{"compound": "slab model of the antipolar orthorhombic Pbca Hf0.5Zr0.5O2 (010) surface (free-standing, 5 cation layers)", "system": "pristine surface, alternating planes of hafnium and zirconium, indexed using lattice parameters 10.0, 5.2 and 5.1 Å", "method": "r2SCAN+rVV10", "remark": "not checked against measurements", "diagonal component of the surface stress tensor along the 5.06 Å cell edge (tension positive) [N/m]": -1.04, "surface stress component perpendicular to the 5.06 Å axis (positive in tension) [N/m]": -3.03, "shear surface stress abs(f12) (axis 1 along the 5.06 Å lattice vector) [N/m]": 0.00}
{"compound": "the reaction CH3N(CH3)CH2CHN(CH3)CH3* → CH3N(CH3)CH2CHN(CH2)CH3* + H* on Si-terminated NiSi2(111)", "method": "RPBE//rev-vdW-DF2", "intrinsic activation energy of the surface step, from the adsorbed reactant [eV]": 1.11}
{"compound": "isolated Cu adatom on Ru(0001) covered with 0.25 ML of O", "method": "PBEsol", "remark": "the same calculation in r2SCAN+rVV10 missed its lab check on metal adatoms; the added element's arrangement is assumed", "ΔE_ads from the free atom (negative = exothermic) [eV]": -3.151}
{"compound": "Mo adatom on a free-standing 1T-HfSe2 monolayer containing a single top-layer Se vacancy", "system": "at the top of the penetration barrier", "method": "r2SCAN+rVV10", "z (mid-plane of the sheet = 0) [angstrom]": 0.09, "electrons lost by Mo according to Bader charge analysis [e]": 0.05, "Mo magnetic moment (Hirshfeld) [μ_B]": 0.44, "net spin moment [μ_B]": 0, "nearest-neighbour Mo–Hf distance [angstrom]": 2.50, "nearest-neighbour Mo–Se distance [angstrom]": 2.58}
{"compound": "monoclinic hafnium(IV) oxide", "space_group": "P21/c", "system": "Ru at an interstitial site (Ru_i), total spin moment of 2 μB in the +4 charge state and 1 μB in the +3 charge state", "method": "DD-r2SCAN", "remark": "an unsure charge correction; the host also self-traps holes; such barriers missed their lab check, and real ones can be far lower", "height of the crossing point above the initial-state minimum in the configuration coordinate diagram, hole capture at q = +3 [eV]": 0.06, "hole capture barrier from Marcus theory (initial charge state +3) [eV]": 0.04}
{"compound": "CH3C(CH)(CH3)NH2/Rh(111)", "method": "r2SCAN+rVV10//rev-vdW-DF2", "remark": "the same calculation in rev-vdW-DF2 missed its lab check; the slab's lower magnetic state isn't used", "formation energy E_f with respect to gaseous CH4, NH3 and H2 [eV]": 2.08}
{"compound": "dangling bond on a Si atom with two Si-Ge bonds and one Si-Si bond near the interface of a HfO2/SiO2 gate stack on Si0.75Ge0.25(001) pseudomorphically strained to Si", "system": "0.6 Å into the Si0.75Ge0.25 from interface 4, the lower (001) face of Si0.75Ge0.25 against SiO2, total charge 0, reaction: Si-H + HF → Si-F + H2", "method": "HSE06", "remark": "one path at one site in one model; not checked against measurements", "energy of the reaction's starting structure, taking the isolated uncharged passivated site plus HF in vacuum as zero [eV]": 0.03, "ΔETS relative to a lone neutral passivated DB and HF gas [eV]": 1.76, "reaction energy ΔEr with non-interacting reactants and non-interacting products [eV]": -0.62}
{"compound": "the aqueous conversion of [VO2(C3H2O4)(H2O)]⁻ (trigonal bipyramidal, singlet, ligand bound by 2 carboxyl O) to [VO2(C3H2O4)(H2O)2]⁻ (octahedral, singlet, ligand bound by 2 carboxyl O)", "system": "balanced by liquid water; ligand, in any protonation state: malonate", "method": "ωB97M-V/SMD//B3LYP-D4 with 12 explicit outer waters and a learned potential's vibrations", "remark": "not checked against measurements; unsure by about 10 kJ/mol", "standard Gibbs energy difference (products − reactants) at 25 °C [kJ mol⁻¹]": 17.0}
{"compound": "gaseous FeCpH⁻", "system": "anion of: (cyclopentadienyl)hydridoiron", "method": "ωB97M-V//ωB97X-D3(BJ)", "ground-state spin multiplicity (2S + 1)": 4}
{"compound": "zinc blende GeSi", "system": "O at an interstitial site (O_i), ordered model, charge q = 0, n_def = 1×10²⁰ cm⁻³", "method": "HSE06 (partly with r2SCAN force constants) + T-matrix and Boltzmann transport", "remark": "the same calculation in r2SCAN missed its lab check; from a small supercell, whose images affect the defect strongly; the real, disordered material conducts heat much less well; rough, as an atom is too loosely held to be harmonic", "lattice thermal conductivity κL at 300 K with the defect modeled as a massless force-constant perturbation [W m⁻¹ K⁻¹]": 65.7}
{"compound": "zinc-blende AlP", "space_group": "F-43m", "system": "Mg on Al's site", "method": "HSE06", "r_min(Mg–P), charge state q = 0 [angstrom]": 2.45, "off-center distance of the Mg dopant, charge state 0 [angstrom]": 0.00}
{"compound": "CCH2CH2CCCHCHC(a) → CCH2CH2C(a) + CCHCHC(a) on oxygen-precovered iridium (111) at 5.8 O nm⁻²", "system": "supercell area of 1.03 nm²", "method": "optB88-vdW//rev-vdW-DF2", "remark": "not checked against measurements; the layer rearranges into a higher form than its reference, and a lower one may exist", "reaction energy with each species adsorbed separately [eV]": 0.08}
{"compound": "gaseous Ta(iPr)Cl4", "system": "name: tetrachloro(isopropyl)tantalum", "method": "binary-encounter-Bethe (BEB) theory on Hartree-Fock orbitals with an ωB97M-V threshold", "remark": "not checked against measurements; Hartree-Fock's electronic state may differ from DFT's", "peak value of the total electron ionisation cross-section Q_ion [Å²]": 23.4, "incident electron energy at maximum ionization cross section [eV]": 74}
{"compound": "WSi2", "space_group": "I4/mmm", "system": "C11b structure, in compression along [110], other stresses relaxed", "method": "r²SCAN", "remark": "not checked against measurements; in r2SCAN an instability sets in before the peak", "ideal compressive strength (first maximum of the true stress) [GPa]": 101.6, "engineering compression strain ε_peak corresponding to the peak stress [%]": 18, "ratio of theoretical strength to Young's modulus (σth/E)": 0.210}
{"compound": "wurtzite gallium mononitride", "space_group": "P63mc", "system": "vacancy on the Ga sublattice (V_Ga), total spin moment of 2 μB in the -1 charge state and 1 μB in the -2 charge state", "method": "DD-r2SCAN", "remark": "such barriers missed their lab check, and real ones can be far lower", "non-radiative electron-capture barrier by Marcus theory, starting from charge state -1 [eV]": 0.38, "hole capture barrier from Marcus theory (initial charge state -2) [eV]": 0.94}
{"compound": "gas-phase GeClI2 fragmenting into GeI2 and atomic chlorine", "method": "ωB97M-V//ωB97X-D3(BJ)", "remark": "not checked against measurements", "D_0 [eV]": 2.20}
{"compound": "H at the asymmetric 52.2° grain boundary (3 -4 0)/(2 -11 10) (Σ75) in fcc Cu", "system": "lowest arrangement found, 2.09 solute atoms per nm²", "method": "r²SCAN", "remark": "not checked against measurements; the solute changed the boundary's structure; may depend on the cell's size", "E_seg relative to the most stable site in bulk Cu, averaged per solute atom (negative if bound) [eV]": -0.37}
{"compound": "HfCl4 adsorbed on bare C(100)-(2×1), symmetric-dimer reconstruction", "system": "0.99 intact molecules per nm²", "method": "RPA@PBEsol//r2SCAN+rVV10", "remark": "not checked against measurements", "energy of adsorption, negative when adsorption is favorable [eV]": -1.28}
{"compound": "low-density amorphous InGaZnO4 (4.75 g/cm³)", "system": "O atom (neighbours Ga at 1.84 Å (which has 4 O), In at 2.10 Å (4 O), In at 2.15 Å (6 O); 2.65 Å from the defect) at an O vacancy (charge 0; the missing O was bonded to 1 In, 1 Ga and 2 Zn; nearest metals Zn at 2.1 Å, Ga at 2.2 Å, In at 2.3 Å, Zn at 2.4 Å and Zn at 3.0 Å)", "method": "r2SCAN with a full core hole", "remark": "such values missed their lab check; a learned potential made the glass", "shift in the O K-edge absorption threshold with respect to the same atom without the defect [eV]": 0.14, "ΔE_centroid (O K-edge XAS, relative to the same atom without the defect) [eV]": 0.14}
{"compound": "an extra Mg atom in amorphous MgSiO3", "system": "charge 0, mean over cells' lowest sites", "method": "r2SCAN+rVV10 on r2SCAN geometries", "remark": "not checked against measurements; a learned potential made the glass", "E_sol vs. bulk Mg [eV]": -0.50, "incorporation energy relative to an isolated Mg atom [eV]": -2.31}
{"compound": "the gas-phase reaction Zr(N(CH3)2)4 → ZrH(N(CH3)2)3 + CH3NCH2", "method": "rev-vdW-DF2//PBE0-D3(BJ)", "remark": "the same calculation in ωB97M-V missed its lab check on main-group barriers; the saddle lies below the separated products", "transition-state enthalpy relative to reactants at 298 K, one step [kJ mol⁻¹]": 160.4}
{"compound": "elementary step Ni(CH3CH(CH3)NC(CH3)NC(CH3)CH3)* ⟶ Ni* + CH3CH(CH3)NC(CH3)NC(CH3)CH3* on Al/Ni-terminated NiAl(110)", "method": "r2SCAN+rVV10//rev-vdW-DF2", "remark": "the same calculation in rev-vdW-DF2 missed its lab check", "intrinsic activation energy of the surface step, from the adsorbed reactant [eV]": 0.84}
{"compound": "pair of bare W(110) and, as its reference, amorphous Ta2O5 with 4.7 OH/nm²", "system": "initial uptake of tetrakis(dimethylamido)hafnium after the inhibitor (dimethylamino)trimethylsilane (100 Pa; a layer with a one-molecule gap in each cell wherever it stays), precursor pressure of 10 Pa", "method": "transition-state theory on r2SCAN+rVV10 (no better than guessing on published processes)", "remark": "this method missed its lab check on sticking probabilities; first steps on ideal surfaces, not a film's selectivity; one patch of a glass that a learned potential made; the slab has a lower form; this approach missed its lab check on selectivity; uptake on W(110) may be too high", "log10 of the ratio of the uptake rate on W(110) to that on Ta2O5 at 150 °C": 6.7}
{"compound": "the reaction SiCl2N(CH3)2* → N(CH3)2* + SiCl2* on Si-terminated TiSi(210) (axes b < c < a)", "method": "harmonic transition-state theory on optB88-vdW//rev-vdW-DF2", "remark": "the same calculation in rev-vdW-DF2 missed its lab check on barriers", "lg(k_fwd/s⁻¹) at 200 °C": 6.5, "lg(k_fwd/s⁻¹) at 300 °C": 7.7, "lg(k_fwd/s⁻¹) at 400 °C": 8.6, "common logarithm of the rate constant of the back reaction in s⁻¹ per site, at 300 °C and unit coverages": 10.8}
{"compound": "[Fe(NO3)(OH)(H2O)4]⁺(aq)", "system": "octahedral, sextet, ligand bound by 1 O; ligand, in any protonation state: nitrate", "method": "ωB97M-V/SMD//B3LYP-D4 with 12 explicit outer waters", "total charge on the outer waters from IAO population analysis [e]": 0.45}
{"compound": "wurtzite AlN with Mg on 16.7% of the cation sites and Hf on 16.7% of the cation sites", "system": "(0001) film at 0% biaxial strain, one quasi-random Al32Mg8Hf8N48 cell", "method": "LDA", "remark": "the same calculation in HSE06 missed its lab check", "calculated energy band gap (counting any defect levels) [eV]": 2.21}
{"compound": "amorphous phase of In-Ga-Zn-O with 1:1:4 cation stoichiometry", "system": "O atom (bonded to 1 In, 1 Ga and 2 Zn at 1.84 to 2.37 Å), defect-free, melt-quenched sample 2", "method": "r²SCAN", "remark": "such values missed their lab check; a learned potential made the glass", "electric quadrupole coupling constant C_Q of the O-17 nucleus [MHz]": 3.12, "electric-field-gradient (EFG) asymmetry η": 0.37}
{"compound": "gaseous ReO3(OiPr)", "method": "PBE0-D3(BJ)", "shortest Re–O bond distance between the central atom and a ligand [angstrom]": 1.691, "r_max(Re–O), central atom to ligand [angstrom]": 1.832, "intrinsic atomic orbital (IAO) charge of the central Re atom [e]": 2.09, "QTAIM charge on the central Re [e]": 2.94}
{"compound": "unsupported (-111) nanosheet comprising 3 cationic layers of m-ZrO2 (P21/c)", "system": "4 O removed per 44 Å² of each surface, with 2 F added in place of each", "method": "r2SCAN+rVV10", "remark": "not checked against measurements", "average metal–oxygen bond distance for surface O bonded to 3 cations [angstrom]": 2.07, "⟨q_Bader⟩ of surface O_3c [e]": -1.26, "average metal–oxygen bond distance for surface O bonded to 4 cations [angstrom]": 2.20, "⟨q_Bader⟩ of surface O_4c [e]": -1.32}
{"compound": "isolated Re⁰–Pt⁰ atom pair", "system": "lowest electronic state found, head-on collision, vs. center-of-mass energy", "method": "scalar-relativistic ωB97M-V", "remark": "not checked against measurements", "turning-point distance for a collision energy of 1000 eV [angstrom]": 0.772, "turning-point distance for a collision energy of 3000 eV [angstrom]": 0.586}
{"compound": "intermediate (IM) on the aqueous-phase pathway for Si–O bond breaking by HF in the Si(OSiH3)(OH)2-OSiH3 cluster model of SiO2", "system": "no further explicit waters, etchant at 1 mol/L, associative path; at this point: adduct", "method": "B3LYP-D4/C-PCM", "interatomic distance r(Si-O) for the bond to the departing group [angstrom]": 1.637, "interatomic distance between Si and F in the new bond [angstrom]": 1.682, "angle between the newly bound group and the leaving group at the reaction center [degrees]": 97}
{"compound": "the aqueous reaction H2O2 + SnH3(GeH3) → H2O + SnH3(OGeH3)", "system": "undissociated molecules at 1 mol/L in pure water, no explicit solvent", "method": "ωB97M-V/C-PCM//B3LYP-D4", "remark": "checked against only a few measurements", "ΔG of reaction (25 °C) [kJ mol⁻¹]": -322.1}